Ruddlesden-Popper dibarium stannate, shear strain of +3% between the [001] and [100] directions by CHGNet 0.3.0 (machine-learned potential) → strain energy 1.603 meV/atom, shearing stress 1.016 GPa
tetragonal Cd₂MgS₃ (#119), uniaxial strain ε = +0.5% along [001] by DFT (PBEsol) → strain energy 0.033 meV/atom, uniaxial stress (+ tensile, − compressive) 0.134 GPa
Mg2SeTe (P3m1), +6.75% shear strain between [0001] and [1-100] by DFT (PBEsol) → strain energy 4.568 meV/atom, shearing stress 0.718 GPa
isoferroplatinum (Pt₃Fe), (001) plane strained biaxially by +0.8% by PET-OMat-S (machine-learned potential) (remark: not the ground state) → strain energy 1.371 meV/atom, avg. in-plane stress (+ = tension) 1.795 GPa
trigonal In₂PAs (#156), (0001) plane strained biaxially by +2.4% by SevenNet-0 (machine-learned potential) → strain energy 8.286 meV/atom, avg. in-plane stress (+ = tension) 1.860 GPa
Sc2Se3 (Pnma), +4.5% biaxial strain in the (001) plane, other dimensions held by DFT (PBEsol) → strain energy 44.98 meV/atom, avg. in-plane stress (+ = tension) 6.990 GPa
tetragonal Ga₃P₂Sb (#119), under biaxial strain of +2.4% in the (001) plane, other dimensions fixed by PET-OMat-S (machine-learned potential) → strain energy 11.31 meV/atom, avg. in-plane stress (+ = tension) 3.011 GPa
TiO2(B) (C2/m), +1.5% uniaxial strain along [001] by PET-OMAD-S (machine-learned potential) → strain energy 1.584 meV/atom, uniaxial stress (+ tensile, − compressive) 2.879 GPa
2H-tungsten(IV) sulfide, uniaxial strain ε = +2% along [11-20] by optB88-vdW → strain energy 4.808 meV/atom, uniaxial stress (+ tensile, − compressive) 4.079 GPa
tetragonal TaAs (tantalum monoarsenide) (#109), shear strain of +4.5% between the [001] and [110] directions by MACE-MPA-0 (machine-learned potential) → strain energy 15.01 meV/atom, shearing stress 6.052 GPa
rhombohedral In₄As₃Sb (#160), (0001) plane strained biaxially by -0.5% by PET-OMAD-S (machine-learned potential) → strain energy 0.474 meV/atom, avg. in-plane stress (+ = tension) -0.505 GPa
Cd5ZnSSe5 (R3), +0.5% biaxial strain in the (0001) plane by DFT (PBEsol) → strain energy 0.377 meV/atom, avg. in-plane stress (+ = tension) 0.455 GPa
rhombohedral GeSb₂Te₄ (GST-124) (#160), (0001) plane strained biaxially by +2% by rev-vdW-DF2 → strain energy 5.381 meV/atom, avg. in-plane stress (+ = tension) 1.337 GPa
cubic SnAgSb (#216), uniaxial strain ε = +2.25% along [001] by DFT-LDA → strain energy 1.656 meV/atom, uniaxial stress (+ tensile, − compressive) 1.188 GPa
wurtzite magnesium telluride, (0001) plane strained biaxially by -0.75% by DFT (PBEsol) → strain energy 0.710 meV/atom, avg. in-plane stress (+ = tension) -0.447 GPa
trigonal In₃Pd₂ (#164), uniaxial strain ε = +2.4% along [0001] by HSE06 hybrid DFT (remark: doubtful) → strain energy 4.506 meV/atom
tetragonal La₂SrS₂F₄ (#139), under biaxial strain of +1% in the (001) plane, other dimensions fixed by DFT (PBEsol) → strain energy 2.296 meV/atom, avg. in-plane stress (+ = tension) 2.046 GPa
rhombohedral ScI₃ (scandium(III) iodide) (#148), (0001) plane strained biaxially by -3% by DFT-LDA → strain energy 10.22 meV/atom, avg. in-plane stress (+ = tension) -1.674 GPa
cassiterite (tin(IV) oxide), (100) plane strained biaxially by +3% by DFT (PBEsol) → strain energy 16.64 meV/atom, avg. in-plane stress (+ = tension) 7.322 GPa
trigonal Ga₅InP₅Sb (#156), under biaxial strain of +2.4% in the (0001) plane, other dimensions fixed by DFT (PBEsol) → strain energy 13.48 meV/atom, avg. in-plane stress (+ = tension) 3.827 GPa
rhombohedral SnCa₃Sr₃S₈ (#166), uniaxial strain ε = -3% along [11-20] by r2SCAN+D3(BJ)-ATM → strain energy 5.639 meV/atom, uniaxial stress (+ tensile, − compressive) -2.334 GPa
ZnCdSn3O8 (Cm), +0.5% uniaxial strain along [010] by r2SCAN meta-GGA → strain energy 0.244 meV/atom, uniaxial stress (+ tensile, − compressive) 1.195 GPa
orthorhombic MoV₂O₈ (#35), under biaxial strain of +2% in the (001) plane, other dimensions fixed by DFT (PBEsol) → strain energy 13.18 meV/atom, avg. in-plane stress (+ = tension) 7.888 GPa
Pd5Sn7 (I4mm), -3% uniaxial strain along [100] by PET-OMat-S (machine-learned potential) → strain energy 5.368 meV/atom, uniaxial stress (+ tensile, − compressive) -2.659 GPa
CaO (burnt lime), shear strain of +3% between the [110] and [001] directions by optB86b-vdW → strain energy 2.915 meV/atom, shearing stress 2.257 GPa
hexagonal cadmium(II) selenide, shear strain of +2.25% between the [1-100] and [0001] directions by PET-MAD-S 1.6 (machine-learned potential) → strain energy 0.638 meV/atom, shearing stress 0.286 GPa
wurtzite beryllium telluride (#186), under biaxial strain of +1.5% in the (11-20) plane, other dimensions fixed by DFT (PBEsol) → strain energy 4.083 meV/atom, avg. in-plane stress (+ = tension) 2.152 GPa
rhombohedral Zn₂Cd₂S₃Te (#160), (0001) plane strained biaxially by -3% by DFT-LDA → strain energy 15.04 meV/atom, avg. in-plane stress (+ = tension) -3.561 GPa
orthorhombic Al₄InP₃As₂ (#44), under biaxial strain of -3.6% in the (001) plane, other dimensions fixed by DFT (PBEsol) → strain energy 33.51 meV/atom, avg. in-plane stress (+ = tension) -7.209 GPa
MgVI4 (R-3m), +3.6% uniaxial strain along [11-20], other dimensions held by PET-OMat-S+D3(BJ) (machine-learned potential) → strain energy 6.921 meV/atom, uniaxial stress (+ tensile, − compressive) 1.839 GPa
2H-carborundum, shear strain of +3% between the [1-100] and [11-20] directions by r2SCAN+D4 → strain energy 6.193 meV/atom, shearing stress 6.440 GPa
bismuthinite (Bi2S3) (Pnma), -2.4% uniaxial strain along [001] by SCAN+rVV10 → strain energy 2.245 meV/atom, uniaxial stress (+ tensile, − compressive) -1.429 GPa